With hybrid DFT (HSE06), we obtain for Bi2Sr2O7 (space group #74) (-0.5% biaxial strain in the (010) plane) a computed band gap of 1.80 eV. With HSEsol, we obtain for SiGe4C (space group #156) a computed band gap of 0.00 eV. In the lab, FeAs2 (marcasite/loellingite type, Pnnm) at ambient pressure shows a band gap of 0.22 eV (thermal gap, from slope Eg/2kT, intrinsic above 170 K, resistivity vs temperature). With DFT (PBEsol), we obtain for loellingite iron diarsenide (at 2 GPa) a computed band gap of 0.22 eV. With hybrid DFT (HSE06), we obtain for Ti2TaSiC4 (space group #156) (-1.6% uniaxial strain along [0001]) a computed band gap of 0.00 eV.